First-principles data

- Sn_6 on Mo(110)-(2×1)-O (0.5 ML, threefold hollow sites), lowest heaped or upright form: r2SCAN+rVV10 shortest intracluster Sn–Sn distance 2.90 Å, nearest-neighbor distance to a surface O atom 2.32 Å, overall charge state of the cluster from Bader charge analysis 1.37 e, cluster net spin magnetic moment from Hirshfeld analysis 0.0 Bohr magnetons, cluster–support adhesion energy, E$_{adh}$ (gas-phase cluster fixed in the adsorbed geometry as reference, positive for binding) 10.27 eV
- a 2-atom Sn cluster on bare GaAs(110), lowest heaped or upright form: r2SCAN+rVV10 shortest intracluster Sn–Sn distance 2.75 Å, nearest-neighbor distance to a surface Ga atom 2.75 Å, overall charge state of the cluster from Bader charge analysis 0.24 e, cluster net spin magnetic moment from Hirshfeld analysis 1.7 Bohr magnetons, cluster–support adhesion energy, E$_{adh}$ (gas-phase cluster fixed in the adsorbed geometry as reference, positive for binding) 1.81 eV
- cluster of 5 Sn atoms on Ag(111), lowest heaped or upright form: r2SCAN+rVV10 shortest intracluster Sn–Sn distance 3.00 Å, nearest-neighbor distance to a surface Ag atom 2.79 Å, overall charge state of the cluster from Bader charge analysis 0.58 e, cluster net spin magnetic moment from Hirshfeld analysis 0.0 Bohr magnetons, cluster–support adhesion energy, E$_{adh}$ (gas-phase cluster fixed in the adsorbed geometry as reference, positive for binding) 6.40 eV
- Sn_5/ML-MoTe$_{2}$ (ML = monolayer), lowest heaped or upright form: r2SCAN+rVV10 shortest intracluster Sn–Sn distance 2.82 Å, nearest-neighbor distance to a surface Te atom 3.17 Å, overall charge state of the cluster from Bader charge analysis 0.08 e, cluster net spin magnetic moment from Hirshfeld analysis 0.0 Bohr magnetons, cluster–support adhesion energy, E$_{adh}$ (gas-phase cluster fixed in the adsorbed geometry as reference, positive for binding) 0.94 eV